HSE06 run on dangling bond of Ge3≡Ge• type near the Ge(001)/HfO₂ interface, 0.7 Å into the Ge from interface 2, the lower (001) face of Ge against HfO2, total charge 0, reaction: Ge-H + HF → Ge-F + H2 (remark: one path at one site in one model; an end point may not be fully relaxed; more than one step, with one saddle converged; the path dips below its start; HSE06 and r2SCAN have different tops; not checked against measurements) finished: forward reaction barrier = 1.00 eV
r2SCAN+rVV10 run on vacuum-separated ZrO₂ (001) slab containing 6 cation layers and constructed from the monoclinic structure (space group P21/c), 2×1, no adsorbates, 1 Al_Zr + 1 F_O / 54 Å², dopants in the outermost cation layer (remark: not checked against measurements) finished: mean bond-vector displacement upon doping in cation plane 1 from the face nearest the dopants = 0.51 Å, mean bond-vector displacement upon doping in cation plane 2 from the face nearest the dopants = 0.22 Å, mean bond-vector displacement upon doping in cation plane 3 from the face nearest the dopants = 0.05 Å, mean bond-vector displacement upon doping in cation plane 4 from the face nearest the dopants = 0.02 Å, mean bond-vector displacement upon doping in cation plane 5 from the face nearest the dopants = 0.01 Å, mean bond-vector displacement upon doping in cation plane 6 from the face nearest the dopants = 0.01 Å
r2SCAN+rVV10//rev-vdW-DF2 run on Ir(cyclo[C(CH₂CH₂)CHCHCHCH])(cod)* → Ir(cod)* + cyclo[C(CH₂CH₂)CHCHCHCH]* on Ir(100), cod: 1,5-cyclooctadiene (remark: this method puts whole depositions too far uphill; an adsorbate's ring lies on the surface, and has nearly left its metal) finished: ΔE_r (each adsorbed species calculated separately) = -1.08 eV
HSE06 run on wurtzite zinc(II) oxide in P6₃mc, No. 186, diffusion of interstitial Pd, path: the lowest for long-range travel within one plane, charge +1 (remark: a rival form or path lies close; the supercell may bias an open shell's anisotropy; not checked against measurements) finished: strain derivative of the migration barrier for biaxial strain in the (001) plane (tensile positive) = -62 meV/%, smallest signed change in migration barrier per unit tensile strain over all orientations, uniaxial stress along [100] = -40 meV/%, max. dE_m/dε over orientations (uniaxial stress ∥ [100], tensile ε > 0) = 28 meV/%
r2SCAN ΔSCF on r2SCAN+rVV10 geometries run on bare θ-TaN(0001), ending in Ta, surface Ta atom (bonded to H and 3 N, and to O of the adsorbate; level with the adsorbate-free surface's top heavy atom; one of 2 alike) beside reacted MeOH (split into CH3O (on Ta) and H (on Ta)), 1.12 nm⁻² coverage (remark: its lab check passed, but had no case like this; the surface is metastable, as it has a lower form; other products may be lower) finished: tantalum 4f7/2 core-electron binding energy shift (ΔCEBE) from the same level in the substrate = -0.48 eV, initial-state term of ΔE_B(Ta 4f7/2) relative to the substrate line = -0.04 eV, Ta 4f7/2 final-state shift vs. the substrate line = -0.44 eV
r2SCAN run on diamond cubic silicon, Sn_Si–Te_Si complex, lowest-energy structure taken separately for each charge finished: lowest eigenvalue of the elastic dipole tensor in charge state +2, with the Fermi level at the VBM (positive for lattice expansion) = 14.3 eV, intermediate principal component of the defect elastic dipole in charge state +2, Fermi energy at the valence-band maximum, positive for a defect that expands the host = 15.8 eV, largest elastic dipole eigenvalue at charge +2, Fermi energy at the valence-band maximum (positive if the lattice expands) = 15.8 eV
r2SCAN run on glassy Ga₂O₃, Ga atom (bonded to 5 O and 1 H; to 4 O without the defect; 1.80 Å from the defect) at interstitial H (charge -1; as H on metal; nearest metals Ga at 1.7 Å, Ga at 1.8 Å, Ga at 2.6 Å, Ga at 2.9 Å and Ga at 3.2 Å) (remark: such values missed their lab check; a learned potential made the glass; usually not the lowest form at this charge) finished: C_Q(⁷¹Ga) = -11.3 MHz, EFG tensor asymmetry = 0.82
r2SCAN ΔSCF on r2SCAN+rVV10 geometries run on TiN(111) with a complete O monolayer at the would-be N positions and 1/3 ML of H bound to O, F atom (in C4HF5, which has no bond to the surface; bonded to C; F-C 1.34 Å) of reacted hexafluorobutadiene (split into C4HF5 (with H from the slab, with no bond to the surface) and HF (with H from the slab, with no bond to the surface)), 1.08 nm⁻² coverage (remark: not checked against measurements; an idealized termination; other products may be lower) finished: initial-state part of the F 1s shift (relative to F bonded to C in gaseous C4F6, F-C 1.35 Å, after adding the adsorbate-free surface's work function) = -2.08 eV